Calculated properties

LaRhCu [Pnma, No. 62]
functional: DFT-r2SCAN
total magnetic moment per atom: 0.00 μ_B/atom

LiBeAs [P4/nmm, No. 129]
functional: DFT-r2SCAN
total magnetic moment per atom: 0.00 μ_B/atom

KCuTe [P63/mmc]
functional: DFT-HSE06
total magnetic moment per atom: 0.00 μ_B/atom

AgSbS [Pnma, No. 62]
functional: r2SCAN+rVV10
total magnetic moment per atom: 0.00 μ_B/atom

Pd₄As [P4̄2₁c, No. 114]
functional: DFT-r2SCAN
total magnetic moment per atom: 0.00 μ_B/atom

spinel MnFe2O4 [Fd-3m]
functional: DFT-r2SCAN
total magnetic moment per atom: 0.71 μ_B/atom
experiment: saturation moment per atom 0.65 μB (spinel)

BaPd₄Ga₆ [P6̄m2, No. 187]
functional: DFT-r2SCAN
total magnetic moment per atom: 0.00 μ_B/atom

Ag₂MgGeO₄ [I4̄, No. 82]
functional: DFT-r2SCAN
total magnetic moment per atom: 0.00 μ_B/atom

BaAl₂Se₂S₂ [Cccm, No. 66]
functional: r2SCAN+rVV10
total magnetic moment per atom: 0.00 μ_B/atom

LaCu₂Si₂ [I4/mmm, No. 139]
functional: DFT-r2SCAN
total magnetic moment per atom: 0.00 μ_B/atom

YAg₃Se₃ [P3̄1m, No. 162]
functional: DFT-HSE06
total magnetic moment per atom: 0.00 μ_B/atom

Ba₂Mn₂P₂O [P6₃/mmc, No. 194]
functional: r2SCAN+rVV10
total magnetic moment per atom: 0.00 μ_B/atom

orthorhombic InS [Pnnm, No. 58]
functional: r2SCAN+rVV10
total magnetic moment per atom: 0.00 μ_B/atom

1T-MoS2 [P-3m1]
functional: vdW-DF3-opt2
total magnetic moment per atom: 0.00 μ_B/atom

Ca8Mg [I4/mmm]
functional: DFT-r2SCAN
total magnetic moment per atom: 0.00 μ_B/atom

PrHfSbO6 [P312]
functional: DFT-r2SCAN
remark: 4f moments left out
total magnetic moment per atom: 0.00 μ_B/atom

Ga₅As₃Te₃ [Pmm2, No. 25]
functional: r2SCAN+rVV10
total magnetic moment per atom: 0.00 μ_B/atom

Zr4CoGa3 [Pmm2]
functional: DFT-r2SCAN
total magnetic moment per atom: 0.00 μ_B/atom

Sr2Al6O11 [Pnnm]
functional: r2SCAN0
total magnetic moment per atom: 0.00 μ_B/atom

CaCuGe2O6 [C2/c]
functional: r2SCAN+U
total magnetic moment per atom: 0.00 μ_B/atom

Ti₃Ta₂C₄ [P3̄m1, No. 164]
functional: DFT-r2SCAN
total magnetic moment per atom: 0.00 μ_B/atom

PTeS₃ [P2₁/m, No. 11]
functional: r2SCAN+rVV10
total magnetic moment per atom: 0.00 μ_B/atom

Bi4SnTe7 [P-3m1]
functional: HSE06+D3
total magnetic moment per atom: 0.00 μ_B/atom

Y5S4Br [I4/m]
functional: DFT-r2SCAN
total magnetic moment per atom: 0.00 μ_B/atom

ScIr₃B₂ [P6̄2m, No. 189]
functional: DFT-r2SCAN
remark: the magnetic order is undecided
total magnetic moment per atom: 0.04 μ_B/atom

HfBr [R-3m]
functional: r2SCAN+D4
total magnetic moment per atom: 0.00 μ_B/atom

BaCoTeO6 [P312]
functional: DFT-r2SCAN
remark: the magnetic order is undecided
total magnetic moment per atom: 0.11 μ_B/atom

PtAg [P6̄m2, No. 187]
functional: DFT-r2SCAN
total magnetic moment per atom: 0.00 μ_B/atom

Ta₂NiRh₅ [Pbam, No. 55]
functional: revTPSS
total magnetic moment per atom: 0.00 μ_B/atom

Sc₅TaC₄ [C2/m, No. 12]
functional: DFT-r2SCAN
total magnetic moment per atom: 0.00 μ_B/atom

SnF2 [P41212]
functional: DFT-HSE06
total magnetic moment per atom: 0.00 μ_B/atom

Ca₂Co₃As₄ [P4̄m2, No. 115]
functional: r2SCAN+rVV10
total magnetic moment per atom: 0.27 μ_B/atom